First-principles data

A Ga atom (bonded to 4 O at 1.80 to 1.89 Å) in InGaZnO4 quenched into the amorphous state at 3 K ps⁻¹ (defect-free, quenched sample 5) was studied in LAK on r²SCAN geometries (remark: such values missed their lab check; a learned potential made the glass), where its ⁷¹Ga quadrupole coupling C_Q (eQV_zz/h) equals 16.4 MHz. An O atom (neighbours Ga at 1.80 Å (which has 4 O), Zn at 1.91 Å (4 O), Zn at 1.94 Å (4 O); 3.54 Å from the defect) at an O vacancy (charge +2; the missing O was bonded to 1 In and 3 Zn; nearest metals Zn at 1.8 Å, Zn at 2.7 Å, In at 3.1 Å, Zn at 3.5 Å and Ga at 3.6 Å) in a-In–Ga–Zn–O with cation ratio In:Ga:Zn = 2:1:2 (1 eV broadening, energy scale calibrated to ZnO's measured peak) was studied in r²SCAN with half a core hole (remark: such values missed their lab check; a learned potential made the glass; includes a lasting rearrangement of the glass), where its O K-edge absorption threshold (taken at a cross-section of 0.25 Mb) equals 532.13 eV, its center of mass of the O K-edge XAS spectrum between 528 and 548 eV equals 539.04 eV, its X-ray absorption peak energy Ep (O K edge, 1st of 2 peaks) equals 536.0 eV and its energy position of oxygen K-edge XANES peak 2 of 2 equals 542.1 eV.